{"formula": "rhombohedral SnAg2CaBr6", "sg": "R-3, #148", "xc": "r2SCAN+rVV10", "tin electric field gradient (Vzz) [×10²¹ V/m²]": -1.04, "Sn-site field-gradient asymmetry parameter": 0.00, "bromine electric field gradient (Vzz) [×10²¹ V/m²]": 12.6, "Br-site field-gradient asymmetry parameter": 0.09, "modulus of the bromine nuclear quadrupole coupling e²Qq/h [MHz]": 94.4, "highest NQR transition frequency for Br [MHz]": 47.3}
{"formula": "trigonal CsGeSb", "sg": "P3m1, #156", "xc": "r2SCAN+rVV10 shifted to the HSE06 gap", "computed onset energy in excess of the band gap Eg [eV]": 0.08, "photon energy hν at the 10 per micron onset of direct absorption [eV]": 1.62, "direct optical absorption coefficient α at λ = 589 nm [per μm]": 22, "maximum theoretical PV efficiency for a 0.5-micrometer-thick absorber (direct absorption only) [%]": 5.9}
{"formula": "BaCaPt2Sn4", "sg": "Amm2", "xc": "r2SCAN", "Ba 5p PDOS per atom integrated over occupied states": 5.9, "occupied Ba 5p band centre relative to EF [eV]": -13.78, "Pt 5d PDOS per atom integrated over occupied states": 9.1, "occupied Pt 5d band centre relative to EF [eV]": -3.60, "Sn 5s PDOS per atom integrated over occupied states": 1.6, "occupied Sn 5s band centre relative to EF [eV]": -7.35}
{"formula": "triclinic GaCdCl4", "sg": "P-1, #2", "xc": "r2SCAN+rVV10", "computed smallest direct gap [eV]": 3.41}
{"formula": "monoclinic Pt2CuK2O6", "sg": "C2/m, #12", "xc": "HSE06", "largest sphere-integrated Cu moment magnitude [Bohr magnetons]": 0.76}
{"formula": "monoclinic BiLaCs2S4", "sg": "P2/m, #10", "xc": "HSE06", "computed bandgap [eV]": 2.6}
{"formula": "Ag5SbSe5", "sg": "C2/m", "xc": "r2SCAN", "nearest-neighbour Ag–Se distance [angstrom]": 2.58, "nearest-neighbour Sb–Se distance [angstrom]": 2.72}
{"formula": "tetragonal PtV7", "sg": "I4/mmm, #139", "xc": "r2SCAN", "nearest-neighbour V–V distance [angstrom]": 2.53, "nearest-neighbour V–Pt distance [angstrom]": 2.62}
{"formula": "monoclinic InBiTeS2", "sg": "P2_1/m, #11", "xc": "r2SCAN+rVV10", "average volume of bismuth atoms by Bader partitioning [Å^3]": 25.1, "average volume of indium atoms by Bader partitioning [Å^3]": 18.6, "average volume of tellurium atoms by Bader partitioning [Å^3]": 45.4, "average volume of sulfur atoms by Bader partitioning [Å^3]": 26.3}
{"formula": "Sr2ScWO6", "sg": "R-3", "xc": "r2SCAN+U", "largest on-site spin moment (sphere-integrated) [Bohr magnetons]": 0.43}
{"formula": "orthorhombic Bi2Au6Sr", "sg": "Immm, #71", "xc": "r2SCAN", "strontium electric field gradient (Vzz) [×10²¹ V/m²]": 4.64, "Sr-site field-gradient asymmetry parameter": 0.94, "modulus of the strontium nuclear quadrupole coupling e²Qq/h [MHz]": 34.2, "highest NQR transition frequency for Sr [MHz]": 5.27, "bismuth electric field gradient (Vzz) [×10²¹ V/m²]": 39.2, "Bi-site field-gradient asymmetry parameter": 0.75}
{"formula": "tetragonal Al4Rh5Ta", "sg": "P4/mmm, #123", "xc": "r2SCAN", "remark": "metallic, and in good metals electrons carry most of the heat", "B/G ratio": 1.83, "longitudinal speed of sound [km s⁻¹]": 6.32, "shear-wave speed cs [km s⁻¹]": 3.56, "Debye-averaged speed of sound [km s⁻¹]": 3.96, "Debye temperature TD [K]": 493, "minimum lattice contribution to the thermal conductivity [W/(m K)]": 1.3}
{"formula": "orthorhombic GaAg5Ca6", "sg": "Cmmm, #65", "xc": "r2SCAN", "average volume of calcium atoms by Bader partitioning [Å^3]": 15.1, "average volume of silver atoms by Bader partitioning [Å^3]": 34.7, "average volume of gallium atoms by Bader partitioning [Å^3]": 35.6}
{"formula": "monoclinic BiPd6Ba2", "sg": "C2/m, #12", "xc": "r2SCAN", "average volume of barium atoms by Bader partitioning [Å^3]": 24.3, "average volume of palladium atoms by Bader partitioning [Å^3]": 20.8, "average volume of bismuth atoms by Bader partitioning [Å^3]": 24.8}
{"formula": "monoclinic TlRbSe", "sg": "P2_1/m, #11", "xc": "r2SCAN+rVV10 shifted to the HSE06 gap", "RI (long-wavelength limit)": 2.39, "high-frequency dielectric constant": 5.71, "index of refraction at 589 nm": 2.70, "long-wavelength birefringence": 0.045, "birefringence at 589 nm": 0.161, "photon energy hν at the 1 per micron onset of direct absorption [eV]": 2.25}
{"formula": "CrFeAs", "sg": "P-62m", "xc": "r2SCAN", "Cr 3d partial density of states at the Fermi level per eV per Cr atom": 0.51, "Fe 3d partial density of states at the Fermi level per eV per Fe atom": 1.19, "As 4s partial density of states at the Fermi level per eV per As atom": 0.012, "As 4p partial density of states at the Fermi level per eV per As atom": 0.20}